crystal, space group, experimental value, functional, result
RbNaTeBr6, P312, -, hybrid DFT (HSE06), theoretical smallest valence-to-conduction band separation at the same k-point 3.27 eV; bandgap calculated with spin–orbit coupling (SOC) 2.89 eV; theoretical Eg^dir (with SOC) 2.91 eV
scheelite-type ZrSiO₄, -, ZrSiO4 (amorphous): band gap = 6.0 eV, hybrid DFT (HSE06), theoretical smallest valence-to-conduction band separation at the same k-point 6.09 eV; bandgap calculated with spin–orbit coupling (SOC) 5.97 eV
RbNaYF₅, No. 15, -, hybrid DFT (HSE06), theoretical smallest valence-to-conduction band separation at the same k-point 8.41 eV; bandgap calculated with spin–orbit coupling (SOC) 8.40 eV
CsK2AgBr4, Cmcm, -, hybrid DFT (HSE06), theoretical smallest valence-to-conduction band separation at the same k-point 4.32 eV; bandgap calculated with spin–orbit coupling (SOC) 4.25 eV